First-principles data

Within r²SCAN+rVV10, a two-dimensional (2D) nanosheet of rhombohedral SnPS3 in R-3, no. 148 (2 ML) is found to have an electron affinity (EA) of 4.08 eV. Neutral zirconium on the germanium site (next to 6 Hf) in hexagonal HfZrCGe in P-6m2, no. 187 (calculated in a cell of 32 atoms) was studied in r²SCAN+SOC, where its electronic DOS in a window of about ±0.4 eV centered on the Fermi energy equals 0.406 states/eV per atom. S substituting for O (site 1 of 3) in brownmillerite Sr2In2O5 in Ima2 (1 in 20) was studied in r²SCAN, where its lattice parameter a equals 16.22 Å, its cell parameter along the b axis equals 6.065 Å, its lattice constant c equals 5.884 Å, its average bond length at the dopant site (2 nearest neighbors) equals 2.459 Å and its per-atom volume change ΔV/V_0 equals 2.458 %. monoclinic La4PAsSb2 in P2/m, no. 10 was studied in r²SCAN, where its electronic DOS in a window of about ±0.4 eV centered on the Fermi energy equals 0.125 states/eV per atom. a rhombohedral YInSe2(11-20) slab in R3m, no. 160 (t_film = 4.0 Å) was studied in r²SCAN, where its valence band maximum below the vacuum level equals 5.49 eV. Within MS0, trigonal Zr3SSe4Te in P3m1, no. 156 is found to have an electronic DOS in a window of about ±0.4 eV centered on the Fermi energy of 0.155 states/eV per atom. Within vdW-DF2, full-Heusler TiFe2Si is found to have a mean atomic volume of 12.1 Å^3/atom. Within r²SCAN+rVV10, orthorhombic ScIrGa2 in Cmcm, no. 63 is found to have an electronic DOS in a window of about ±0.2 eV centered on the Fermi energy of 0.558 states/eV per atom.